{"formula": "Zr5Te", "sg": "C2/m", "xc": "r²SCAN", "calculated band gap [eV]": 0.00}
{"formula": "Ag8TiS6", "sg": "Pmn21", "xc": "r²SCAN", "electron density of states mass [m_e]": 0.35, "effective density of conduction states at 300 K [per cm³]": 5.1e+18, "distance to the next conduction band [eV]": 0.41, "hole mass [m_e]": 2.3, "hole density of states mass [m_e]": 6.3, "effective density of valence states at 300 K [per cm³]": 3.9e+20}